| Formula | Case | Theory | Result |
|---|---|---|---|
| B1-phase ZnO with Ca occupying 25% of cation sites | stress-free, one quasi-random Zn36Ca12O48 cell | r2SCAN+rVV10 | mean atomic charge of Zn from Bader analysis 1.30 e; mean atomic charge of Ca from Bader analysis 1.52 e; mean atomic charge of O from Bader analysis -1.36 e |
| B1-phase ZnO with Cd occupying 16.7% of cation sites | stress-free, one quasi-random Zn40Cd8O48 cell | r2SCAN+rVV10 | mean atomic charge of Zn from Bader analysis 1.33 e; mean atomic charge of Cd from Bader analysis 1.26 e; mean atomic charge of O from Bader analysis -1.32 e |
| Li/In co-doped rocksalt ZnO with 4.17% Li and 4.17% In on the cation sites | stress-free, one quasi-random Zn44Li2In2O48 cell | r2SCAN+rVV10 | mean atomic charge of Zn from Bader analysis 1.33 e; mean atomic charge of In from Bader analysis 1.93 e; mean atomic charge of Li from Bader analysis 0.91 e; mean atomic charge of O from Bader analysis -1.34 e |
| wurtzite ZnO with uncompensated vacancies on 6.25% of the O sites | stress-free, Zn48O45 cell | r2SCAN+rVV10 | mean atomic charge of Zn from Bader analysis 1.21 e; mean atomic charge of O from Bader analysis -1.29 e |
| wurtzite Zn0.67Mg0.33O with Ti on 2.08% of the cation sites and compensating vacancies on 2.08% of the cation sites | stress-free, one quasi-random Zn30Mg16TiO48 cell | r2SCAN+rVV10 | mean atomic charge of Zn from Bader analysis 1.28 e; mean atomic charge of Mg from Bader analysis 1.74 e; mean atomic charge of Ti from Bader analysis 2.23 e; mean atomic charge of O from Bader analysis -1.42 e |
| zinc blende ZnO with Sr on 8.33% of the cation sites | stress-free, one quasi-random Zn44Sr4O48 cell | r2SCAN+rVV10 | mean atomic charge of Zn from Bader analysis 1.27 e; mean atomic charge of Sr from Bader analysis 1.54 e; mean atomic charge of O from Bader analysis -1.29 e |
| ZnO, layered hexagonal, buckling suppressed by constraint, Mg dopant on 16.7% of cation sites | clamped to the wurtzite phase's (0001) plane at 0% biaxial strain, one quasi-random Zn40Mg8O48 cell | r2SCAN+rVV10 | mean atomic charge of Zn from Bader analysis 1.30 e; mean atomic charge of Mg from Bader analysis 1.74 e; mean atomic charge of O from Bader analysis -1.37 e |
| B1-phase ZnO with Mg occupying 25% of cation sites | stress-free, one quasi-random Zn36Mg12O48 cell | r2SCAN+rVV10 | mean atomic charge of Zn from Bader analysis 1.33 e; mean atomic charge of Mg from Bader analysis 1.75 e; mean atomic charge of O from Bader analysis -1.43 e |
| wurtzite ZnO with Ca on 25% of the cation sites | (0001) film at -3% biaxial strain, one quasi-random Zn36Ca12O48 cell | r2SCAN+rVV10 | mean atomic charge of Zn from Bader analysis 1.27 e; mean atomic charge of Ca from Bader analysis 1.53 e; mean atomic charge of O from Bader analysis -1.33 e |
| cubic zinc-blende ZnO with 33.3% of the cations substituted by Be | stress-free, one quasi-random Zn32Be16O48 cell | r2SCAN+rVV10 | mean atomic charge of Zn from Bader analysis 1.28 e; mean atomic charge of Be from Bader analysis 1.76 e; mean atomic charge of O from Bader analysis -1.44 e |
| cubic zinc-blende ZnO with 8.33% of the cations substituted by Ca | stress-free, one quasi-random Zn44Ca4O48 cell | r2SCAN+rVV10 | mean atomic charge of Zn from Bader analysis 1.27 e; mean atomic charge of Ca from Bader analysis 1.53 e; mean atomic charge of O from Bader analysis -1.29 e |
| ZnO (wurtzite), Ca content 16.7% of cation sites | stress-free, one quasi-random Zn40Ca8O48 cell | r2SCAN+rVV10 | mean atomic charge of Zn from Bader analysis 1.27 e; mean atomic charge of Ca from Bader analysis 1.54 e; mean atomic charge of O from Bader analysis -1.32 e |